When Zn₂SeTe [P4̄m2] is calculated with DFT (PBE), the lowest zone-center optical phonon frequency (negative if imaginary) is 53.62 cm^-1.
When Sb₂Se₂Te [R3̄m] (ε_biax = -2% in the (0001) plane) is calculated with r²SCAN+rVV10, the lowest zone-center optical phonon frequency (negative if imaginary) is 55.65 cm^-1.
When AlIn₃NAs₃ [P3m1] is calculated with PBE+D3, the lowest zone-center optical phonon frequency (negative if imaginary) is 30.53 cm^-1.
We ran DFT (r2SCAN) on ε-elemental iron (ε_biax = +2.25% in the (101̄0) plane) (remark: doubtful) and found that its lowest zone-center optical phonon frequency (negative if imaginary) is 224.0 cm^-1.
When silver(I) carbonate [C2/m] (same cell size and shape as Na₂CO₃) is calculated with DFT (PBEsol), the lowest zone-center optical phonon frequency (negative if imaginary) is -193.9 cm^-1.
We ran DFT (PBEsol) on tetragonal tin(II) fluoride and found that its lowest zone-center optical phonon frequency (negative if imaginary) is 35.88 cm^-1, its orientationally averaged electronic relative permittivity εr,∞ is 3.653, its long-wavelength index of refraction (isotropic average) is 1.911 and its birefringence (ne − no) is 0.006.
When alpha-Ti [P63/mmc] is calculated with PET-OMat-S (machine-learned potential), the lowest zone-center optical phonon frequency (negative if imaginary) is 154.6 cm^-1.
When InAsAl2N4 [P-42m] is calculated with SevenNet-0 (machine-learned potential), the lowest zone-center optical phonon frequency (negative if imaginary) is 116.6 cm^-1.